Simulation summary

1. NaNiIO6 (P312): r2SCAN+U+rVV10 electrons' least distance to the next band, among the states near their edge 0.30 eV, electron mass in the lightest direction 4.00 mₑ, electron mass in the heaviest direction 4.89 mₑ, distance from the electrons' edge to the other spin's 0.00 eV, electrons' distance to the next band at their edge 0.45 eV, holes' least distance to the next band, among the states near their edge 0.01 eV
2. wolframite-type manganese(II) molybdate: r2SCAN+U+rVV10 electrons' least distance to the next band, among the states near their edge 0.06 eV, electron mass in the lightest direction 1.47 mₑ, electron mass in the heaviest direction 9.28 mₑ, distance from the electrons' edge to the other spin's 0.00 eV, electrons' distance to the next band at their edge 0.21 eV, holes' least distance to the next band, among the states near their edge 0.00 eV
3. InCrO3 (Pnma): r2SCAN+U+rVV10 electrons' least distance to the next band, among the states near their edge 1.00 eV, electron mass in the lightest direction 0.32 mₑ, electron mass in the heaviest direction 0.40 mₑ, distance from the electrons' edge to the other spin's 0.00 eV, electrons' distance to the next band at their edge 1.09 eV, holes' least distance to the next band, among the states near their edge 0.03 eV
4. ZnCN₂ (zinc carbodiimide) (I4̄2d, tetragonal): r2SCAN+rVV10 electrons' least distance to the next band, among the states near their edge 0.83 eV, electron mass in the lightest direction 0.74 mₑ, electron mass in the heaviest direction 0.81 mₑ, distance from the electrons' edge to the other spin's 0.00 eV, electrons' distance to the next band at their edge 0.95 eV, holes' least distance to the next band, among the states near their edge 0.06 eV
5. Cd3ZnSe4 (I-42m): r2SCAN+rVV10 electrons' least distance to the next band, among the states near their edge 2.11 eV, electron mass in the lightest direction 0.11 mₑ, electron mass in the heaviest direction 0.11 mₑ, distance from the electrons' edge to the other spin's 0.00 eV, electrons' distance to the next band at their edge 2.20 eV, holes' least distance to the next band, among the states near their edge 0.00 eV
6. Y3BiS6 (P21/m): r2SCAN+rVV10 electrons' least distance to the next band, among the states near their edge 0.43 eV, electron mass in the lightest direction 0.50 mₑ, electron mass in the heaviest direction 1.79 mₑ, distance from the electrons' edge to the other spin's 0.00 eV, electrons' distance to the next band at their edge 0.65 eV, holes' least distance to the next band, among the states near their edge 0.27 eV
7. calcium chromium oxide (CaCrO₃) (Pnma, orthorhombic): r2SCAN+U+rVV10 electrons' least distance to the next band, among the states near their edge 0.00 eV, electron mass in the lightest direction 7.71 mₑ, electron mass in the heaviest direction 15.27 mₑ, distance from the electrons' edge to the other spin's 0.00 eV, electrons' distance to the next band at their edge 0.18 eV, holes' least distance to the next band, among the states near their edge 0.00 eV
8. potassium yttrium copper sulfide (KY₂CuS₄) (Cmcm, orthorhombic): r2SCAN+rVV10 electrons' least distance to the next band, among the states near their edge 0.00 eV, electron mass in the lightest direction 0.33 mₑ, electron mass in the heaviest direction 2.81 mₑ, distance from the electrons' edge to the other spin's 0.00 eV, electrons' distance to the next band at their edge 0.16 eV, holes' least distance to the next band, among the states near their edge 0.10 eV
9. alpha-strontium carbodiimide: r2SCAN+rVV10 electrons' least distance to the next band, among the states near their edge 0.36 eV, electron mass in the lightest direction 0.50 mₑ, electron mass in the heaviest direction 0.93 mₑ, distance from the electrons' edge to the other spin's 0.00 eV, electrons' distance to the next band at their edge 0.65 eV, holes' least distance to the next band, among the states near their edge 0.00 eV
10. cadmium zinc sulfide (Cd₂ZnS₃) (Cmc2₁, orthorhombic): r2SCAN+rVV10 electrons' least distance to the next band, among the states near their edge 1.28 eV, electron mass in the lightest direction 0.17 mₑ, electron mass in the heaviest direction 0.18 mₑ, distance from the electrons' edge to the other spin's 0.00 eV, electrons' distance to the next band at their edge 1.36 eV, holes' least distance to the next band, among the states near their edge 0.00 eV
11. Ga₂TeS₂ (I4₁md, tetragonal): r2SCAN+rVV10 electrons' least distance to the next band, among the states near their edge 0.81 eV, electron mass in the lightest direction 0.42 mₑ, electron mass in the heaviest direction 0.45 mₑ, distance from the electrons' edge to the other spin's 0.00 eV, electrons' distance to the next band at their edge 1.00 eV, holes' least distance to the next band, among the states near their edge 0.00 eV
12. scandium indium sulfide (ScInS₃) (I4₁/amd, tetragonal): r2SCAN+rVV10 electrons' least distance to the next band, among the states near their edge 0.00 eV, electron mass in the lightest direction 0.46 mₑ, electron mass in the heaviest direction 8.14 mₑ, distance from the electrons' edge to the other spin's 0.00 eV, electrons' distance to the next band at their edge 0.05 eV, holes' least distance to the next band, among the states near their edge 0.00 eV
13. barium tin sulfide (BaSnS₃) (Pnma, orthorhombic): r2SCAN+rVV10 electrons' least distance to the next band, among the states near their edge 0.00 eV, electron mass in the lightest direction 0.35 mₑ, electron mass in the heaviest direction 1.89 mₑ, distance from the electrons' edge to the other spin's 0.00 eV, electrons' distance to the next band at their edge 0.11 eV, holes' least distance to the next band, among the states near their edge 0.00 eV
14. calcium zinc selenide (CaZnSe₂) (P4̄m2, tetragonal): r2SCAN+rVV10 electrons' least distance to the next band, among the states near their edge 0.99 eV, electron mass in the lightest direction 0.21 mₑ, electron mass in the heaviest direction 0.25 mₑ, distance from the electrons' edge to the other spin's 0.00 eV, electrons' distance to the next band at their edge 1.05 eV, holes' least distance to the next band, among the states near their edge 0.00 eV
15. CdAlSbS (R3m, rhombohedral): r2SCAN+rVV10 electrons' least distance to the next band, among the states near their edge 1.94 eV, electron mass in the lightest direction 0.14 mₑ, electron mass in the heaviest direction 0.21 mₑ, distance from the electrons' edge to the other spin's 0.00 eV, electrons' distance to the next band at their edge 2.02 eV, holes' least distance to the next band, among the states near their edge 0.00 eV
16. β-bismuth iron oxide (Pnma, orthorhombic): r2SCAN+U+rVV10 electrons' least distance to the next band, among the states near their edge 0.01 eV, electron mass in the lightest direction 1.83 mₑ, electron mass in the heaviest direction 2.07 mₑ, distance from the electrons' edge to the other spin's 0.00 eV, electrons' distance to the next band at their edge 0.03 eV, holes' least distance to the next band, among the states near their edge 0.00 eV
17. ordered GaSe₀.₅S₂.₅ (P1, triclinic): r2SCAN+rVV10 electrons' least distance to the next band, among the states near their edge 0.70 eV, electron mass in the lightest direction 0.37 mₑ, electron mass in the heaviest direction 2.81 mₑ, distance from the electrons' edge to the other spin's 0.00 eV, electrons' distance to the next band at their edge 0.79 eV, holes' least distance to the next band, among the states near their edge 0.07 eV
18. SrZnSe2 (P-4m2): r2SCAN+rVV10 electrons' least distance to the next band, among the states near their edge 1.19 eV, electron mass in the lightest direction 0.20 mₑ, electron mass in the heaviest direction 0.24 mₑ, distance from the electrons' edge to the other spin's 0.00 eV, electrons' distance to the next band at their edge 1.24 eV, holes' least distance to the next band, among the states near their edge 0.00 eV